the binding of C6H5O7³⁻ to [Mo(H2O)6]³⁺ in water to give [Mo(C6H5O7)(H2O)3] and 3 H2O (ligand, in any protonation state: citrate) was studied in PBE0-D3(BJ)/SMD//B3LYP-D4 with 12 explicit outer waters (remark: the same calculation in ωB97M-V/SMD missed its lab check; the method's mean absolute error on like measurements is 3.3 log units), where its base-10 logarithm of the binding constant K at 25 °C equals 21.5.